formula & symmetry & functional & result \\
\hline
La4Pt3Te & P63/mmc & DFT-HSE06 & computed band gap 0.00 eV \\
half-Heusler LiMgAs & - & the study of doping limits (r²SCAN, against HSE06's band edges) & n-type doping limit below the conduction-band bottom -0.079 eV; p-type doping limit above the valence-band top 0.16 eV \\